Simulation summary

* copper hafnium oxide (Cu2HfO3) (Cm): HSE06 calculated minimum direct band gap 3.14 eV, calculated E_gap with SO coupling 3.10 eV, density ρ 7.18 g/cm3, decomposition energy (negative if stable) 70 meV atom⁻¹
* calcium-ferrite-type CaGa2O4 (Pnma): HSE06 calculated Eg 5.04 eV
* Ba2Ca5AgW8O32 (P1): r2SCAN+U+rVV10 density ρ 6.51 g/cm3, decomposition energy (negative if stable) 35 meV atom⁻¹
* Hg3AlAsSF4 (P3m1): r2SCAN+rVV10 calculated Eg 1.11 eV